Computed values

At the DFT-HSE06 level, the Mn-vacancy pair (Mn_Ga–Vac_Ga) in wurtzite GaN (P6_3mc, #186) (charge -3, spin 2, about Cs symmetry, nucleus: Ga with 4 N at 1.92 to 1.96 Å, 3.19 Å from the atom with the most spin, mean of 2 alike) (remark: may be spin-contaminated; the isotropic part lacks core polarization) shows a ⁶⁹Ga A-tensor eigenvalue of least magnitude of 7.77 MHz, an intermediate-magnitude principal value of the ⁶⁹Ga hyperfine tensor of 8.84 MHz and a ⁶⁹Ga principal hyperfine coupling constant (largest in magnitude) of 10.3 MHz.

According to DFT-HSE06, a Sr substitutional on Ga in β-Ga2O3 (charge 0, spin 1/2, on the Ga site with 6 O at a mean 2.00 Å, about C1 symmetry, nucleus: Ga with 6 O at 1.93 to 2.06 Å, 4.1 Å from the atom with the most spin) (remark: a lower, rearranged state exists; the isotropic part lacks core polarization) has a ⁶⁹Ga A-tensor eigenvalue of least magnitude of -24.9 MHz, an intermediate-magnitude principal value of the ⁶⁹Ga hyperfine tensor of -30.7 MHz and a ⁶⁹Ga principal hyperfine coupling constant (largest in magnitude) of -31.1 MHz.

At the DFT-HSE06 level, Mn on Ga's site in zinc-blende GaAs (F-43m) (charge 0, spin 2, about C3v symmetry, nucleus: Ga with 4 As at 2.45 to 2.46 Å, 4.0 Å from the atom with the most spin, mean of 3 alike) (remark: the isotropic part lacks core polarization) shows a ⁶⁹Ga A-tensor eigenvalue of least magnitude of 16.4 MHz, an intermediate-magnitude principal value of the ⁶⁹Ga hyperfine tensor of 17.2 MHz and a ⁶⁹Ga principal hyperfine coupling constant (largest in magnitude) of 17.4 MHz.

According to DFT-HSE06, the N-S pair (N_P–S_P) in 3C-GaP (charge 0, spin 1/2, about Cs symmetry, nucleus: Ga with 1 N at 2.03 Å and 3 P at 2.37 to 2.40 Å, 3.33 Å from the atom with the most spin) (remark: this charge is never the stable one; the isotropic part lacks core polarization) has a ⁶⁹Ga A-tensor eigenvalue of least magnitude of 321 MHz, an intermediate-magnitude principal value of the ⁶⁹Ga hyperfine tensor of 323 MHz and a ⁶⁹Ga principal hyperfine coupling constant (largest in magnitude) of 347 MHz.